{"formula": "In5AlP5Sb", "sg": "Pmm2, orthorhombic", "case": "[100] axis strained uniaxially by +1%", "xc": "HSE", "computed band gap [eV]": 0.92}
{"formula": "Sc4As3S", "sg": "Cmmm, orthorhombic", "xc": "GGA-PBEsol", "DOS near EF (about ±0.2 eV) [states/eV per atom]": 0.233, "Voigt–Reuss–Hill shear modulus [GPa]": 63.20, "Hill Young's modulus EH [GPa]": 155.4, "Poisson's ratio νH in the Hill approximation": 0.230, "polycrystalline longitudinal sound velocity [km s⁻¹]": 6.168, "polycrystalline shear wave velocity [km s⁻¹]": 3.653}
{"formula": "InBi2", "sg": "P6/mmm, hexagonal", "xc": "r²SCAN", "remark": "doubtful", "average vF [10⁵ m/s]": 10.75}
{"formula": "Fe5PtNi6", "sg": "Immm, orthorhombic", "xc": "r²SCAN", "net magnetization [μB/atom]": 1.59}
{"formula": "InGa2B2Bi5", "sg": "R3m", "xc": "r²SCAN", "crystallographic density Dx [g/cm³]": 7.648, "mean nearest-neighbour distance [Å]": 2.554, "unit cell dimension a [Å]": 4.280, "length of lattice vector c [Å]": 54.22, "d_avg (Bi site to first-shell neighbours) [Å]": 2.610}
{"formula": "Hf4MnPd3", "sg": "P4/mmm, tetragonal", "xc": "HISS", "DOS near EF (about ±0.2 eV) [states/eV per atom]": 0.469}
{"formula": "Ti5Nb", "sg": "Amm2, orthorhombic", "xc": "SevenNet-0 (machine-learned potential)", "remark": "doubtful", "Voigt–Reuss–Hill shear modulus [GPa]": 10.61, "Hill Young's modulus EH [GPa]": 30.86, "Poisson's ratio νH in the Hill approximation": 0.455, "polycrystalline longitudinal sound velocity [km s⁻¹]": 4.914, "polycrystalline shear wave velocity [km s⁻¹]": 1.413, "elastic Debye temperature θD [K]": 185.4}
{"formula": "W2MoCo2Si4", "sg": "P3m1, trigonal", "xc": "HSE03+SOC", "DOS near EF (about ±0.2 eV) [states/eV per atom]": 0.243}
{"formula": "Mn8Sn", "sg": "I4/mmm, tetragonal", "xc": "r²SCAN", "bulk modulus K [GPa]": 247}
{"formula": "orthorhombic antimony selenide", "case": "[001]–[010] shear strain: +1.5%", "xc": "HSE06+D3", "computed direct gap Eg,dir [eV]": 1.466, "reciprocal of the direction-averaged inverse hole effective mass [mₑ]": 0.661, "E(ε) − E(0) [meV atom⁻¹]": 0.433, "shearing stress (τ) [GPa]": 0.353, "measured": "unstrained Sb2Se3 (orthorhombic, Pnma): smallest direct gap 1.17 eV (298 K)"}
{"formula": "Ti2Pt3", "sg": "Immm", "xc": "r²SCAN", "crystallographic density Dx [g/cm³]": 14.70, "mean nearest-neighbour distance [Å]": 2.696, "unit cell dimension a [Å]": 2.849, "unit-cell edge length b [Å]": 3.745, "length of lattice vector c [Å]": 14.42, "mean bond length between the Ti site and its 12 nearest neighbours [Å]": 2.799}
{"formula": "RuIr2Co", "sg": "Pmmm, orthorhombic", "case": "moments aligned ↑↑↓", "xc": "r²SCAN", "DOS near EF (about ±0.4 eV) [states/eV per atom]": 0.995, "spin polarisation of the electronic states near the Fermi level [%]": -8.15, "largest local magnetic moment (spin contribution) [μ_B]": 1.818}
{"formula": "L12 FePd3", "case": "under an applied pressure of 7.5 GPa", "xc": "r²SCAN", "remark": "doubtful", "average vF [10⁵ m/s]": 3.808}
{"formula": "Hf4CrFe3", "sg": "P4/mmm, tetragonal", "xc": "PET-OMat-S (machine-learned potential)", "remark": "without LO-TO splitting", "highest optical phonon frequency at Γ [1/cm]": 238}
{"formula": "Nb4Ru4CN3", "sg": "P-1, triclinic", "xc": "rev-vdW-DF2", "remark": "doubtful: it includes the strain energy of another functional's geometry", "ΔEf [eV/atom]": -0.64}
{"formula": "W2Ru5Ni", "sg": "Amm2, orthorhombic", "xc": "GGA-PBEsol", "bulk modulus K [GPa]": 330}